Crystal & Symmetry & Case & Functional & Remark & Result \\
\hline
tetragonal Al3 Ga1 La2 Pt4 & P4̄m2, #115 & - & DFT (r2SCAN) & - & minimum optical phonon frequency ω_min at the Γ point (imaginary modes negative) 56.82 cm-1 \\
monoclinic C6 F4 I2 & P2₁/c, #14 & +2% biaxial strain parallel to (001), zero out-of-plane strain & DFT (LDA) & - & theoretical Eg 3.06 eV \\
rhombohedral S2 Sc1 Sr1 & R3̄m, #166 & - & mBEEF & - & heat of formation -2.10 eV/atom \\
MgZnSeTe & Pmm2 & - & LAK & - & heat of formation -0.94 eV/atom \\
C2H4N2S2 & P21/c & - & HSE06+D3(BJ) & doubtful: it includes the strain energy of another functional's geometry & heat of formation 0.00 eV/atom \\
rhombohedral Br1 F2 Na1 & R3̄m, #166 & -2.4% (0001) biaxial strain & DD-RSH-CAM & - & threshold energy for strong absorption (10 per micrometer) 9.370 eV; optical reflectivity at a wavelength of 589 nm 3.962 %; n(589 nm) 1.497; optical constant k at λ = 589 nm 0.000; n(193 nm) 1.621; optical constant k at λ = 193 nm 0.001 \\
tetragonal TeI₄ (tellurium(IV) iodide) & I4₁/amd, #141 & +2.25% uniaxial deformation along [001] & r2SCAN+D3(BJ) & doubtful & harmonic mean of the directional hole effective masses 1.325 m_0 \\
orthorhombic Al4 Ca2 Cu1 Pt1 & Amm2, #38 & - & DFT-PBEsol & - & ΘD (elastic) 369.9 K \\
monoclinic Cd2 Mg1 Te3 & C2, #5 & [100]–[010] shear strain: +4.5% & TASK & - & average electron effective mass 0.14 m_0 \\
orthorhombic AgCuS (copper silver sulfide) & Cmcm, #63 & -1% (001) biaxial strain & SevenNet-0 (machine-learned potential) & - & minimum optical phonon frequency ω_min at the Γ point (imaginary modes negative) 33.62 cm-1 \\
trigonal Nb2 O9 Pb3 Sn1 & P3̄m1, #164 & - & r2SCAN+rVV10 & - & heat of formation -2.00 eV/atom \\
monoclinic H8 Pb1 Sr2 & C2/m, #12 & - & DFT-PBEsol & - & heat of formation 0.00 eV/atom \\
hexagonal Ca1 In4 Pt6 Sr1 & P6/mmm, #191 & - & DFT-PBEsol & - & volume 20.2 Å^3/atom \\
cubic CmPt₂ & Fd3̄m, #227 & +0.5% uniaxial deformation along [111] & DFT-PBEsol & - & total magnetic moment per atom 2.31 μ_B/atom \\
Na2HgSnS2Te2 & Fmm2 & +1.5% uniaxial strain along [001] & HSEsol & - & theoretical min. direct gap 0.856 eV \\
monoclinic Cd1 Mn1 Se2 & Cm, #8 & -1.6% (001) biaxial strain & mBJ & - & total magnetic moment per atom 0.00 μ_B/atom \\